At the transition-state theory with Eckart tunneling on r2SCAN-D4//ωB97X-D3(BJ) level, the formation of Pt(CH2CHCH2)(N(CH3)2) and SiH3CH2CHCH2 from Pt(CH2CHCH2)2 and SiH3N(CH3)2 by gas-phase ligand exchange (remark: not checked against measurements) shows a log10 rate constant (cm3 molecule-1 s-1, 100 °C, high-P limit) of -28.9, a log10 rate constant (cm3 molecule-1 s-1, 200 °C, high-P limit) of -26.3, a log10 rate constant (cm3 molecule-1 s-1, 300 °C, high-P limit) of -24.6 and a log10 rate constant (cm3 molecule-1 s-1, 400 °C, high-P limit) of -23.3.
According to transition-state theory with Eckart tunneling on ωB97M-V//ωB97X-D3(BJ), the bimolecular gas-phase abstraction step CH3 + ReF6 → CH3F + ReF5 (remark: not checked against measurements; strong spin-orbit coupling is left out) has a log10 rate constant (cm3 molecule-1 s-1, 100 °C, high-P limit) of -13.4, a log10 rate constant (cm3 molecule-1 s-1, 200 °C, high-P limit) of -13.1, a log10 rate constant (cm3 molecule-1 s-1, 300 °C, high-P limit) of -12.8 and a log10 rate constant (cm3 molecule-1 s-1, 400 °C, high-P limit) of -12.6.
At the transition-state theory with Eckart tunneling on ωB97M-V//ωB97X-D3(BJ) level, the gas-phase protolysis Zr(OH)2Cl2 + H2O → Zr(OH)3Cl + HCl (remark: this method missed its lab check on rates) shows a log10 rate constant (cm3 molecule-1 s-1, 100 °C, high-P limit) of -16.3, a log10 rate constant (cm3 molecule-1 s-1, 200 °C, high-P limit) of -15.7, a log10 rate constant (cm3 molecule-1 s-1, 300 °C, high-P limit) of -15.2 and a log10 rate constant (cm3 molecule-1 s-1, 400 °C, high-P limit) of -14.8.
According to transition-state theory with Eckart tunneling on PBE0-D3(BJ)//ωB97X-D3(BJ), the gas-phase protolysis IrH(PF3)4 + HCl → IrCl(PF3)4 + H2 (remark: the same calculation in ωB97M-V missed its lab check on rates; a lower saddle may exist) has a log10 rate constant (cm3 molecule-1 s-1, 100 °C, high-P limit) of -38.4, a log10 rate constant (cm3 molecule-1 s-1, 200 °C, high-P limit) of -33.0, a log10 rate constant (cm3 molecule-1 s-1, 300 °C, high-P limit) of -29.4 and a log10 rate constant (cm3 molecule-1 s-1, 400 °C, high-P limit) of -26.9.
According to transition-state theory with Eckart tunneling on r2SCAN-D4//ωB97X-D3(BJ), the gas-phase protolysis TiCpCl3 + HCOOH → Ti(HCOO)Cl3 + CpH (remark: the same calculation in ωB97M-V missed its lab check on rates) has a log10 rate constant (cm3 molecule-1 s-1, 100 °C, high-P limit) of -28.1, a log10 rate constant (cm3 molecule-1 s-1, 200 °C, high-P limit) of -25.6, a log10 rate constant (cm3 molecule-1 s-1, 300 °C, high-P limit) of -23.8 and a log10 rate constant (cm3 molecule-1 s-1, 400 °C, high-P limit) of -22.5.
At the transition-state theory with Eckart tunneling on PBE0-D3(BJ)//ωB97X-D3(BJ) level, the gas-phase oxygen transfer Rh(Me-amd)(CO)2 + N2O → RhO(Me-amd)(CO)2 + N2 (Me-amd: N,N'-dimethylacetamidinate) (remark: the same calculation in ωB97M-V missed its lab check on rates; part of the path wasn't followed, so the barrier may be higher; a far lower saddle may exist) shows a log10 rate constant (cm3 molecule-1 s-1, 100 °C, high-P limit) of -40.0, a log10 rate constant (cm3 molecule-1 s-1, 200 °C, high-P limit) of -34.3, a log10 rate constant (cm3 molecule-1 s-1, 300 °C, high-P limit) of -30.5 and a log10 rate constant (cm3 molecule-1 s-1, 400 °C, high-P limit) of -27.8.
According to transition-state theory with Eckart tunneling on ωB97M-V//ωB97X-D3(BJ), the reaction of NbI5 with SiH2Cl2 to form Nb(SiHCl2)I4 and HI in the gas phase (remark: not checked against measurements) has a log10 rate constant (cm3 molecule-1 s-1, 100 °C, high-P limit) of -28.6, a log10 rate constant (cm3 molecule-1 s-1, 200 °C, high-P limit) of -25.9, a log10 rate constant (cm3 molecule-1 s-1, 300 °C, high-P limit) of -24.1 and a log10 rate constant (cm3 molecule-1 s-1, 400 °C, high-P limit) of -22.8.
At the transition-state theory with Eckart tunneling on PW6B95-D3(BJ)//ωB97X-D3(BJ) level, the reaction of MoBr4 with H2O2 to form Mo(OOH)Br3 and HBr in the gas phase (remark: the same calculation in ωB97M-V missed its lab check on rates) shows a log10 rate constant (cm3 molecule-1 s-1, 100 °C, high-P limit) of -17.0, a log10 rate constant (cm3 molecule-1 s-1, 200 °C, high-P limit) of -16.3, a log10 rate constant (cm3 molecule-1 s-1, 300 °C, high-P limit) of -15.8 and a log10 rate constant (cm3 molecule-1 s-1, 400 °C, high-P limit) of -15.5.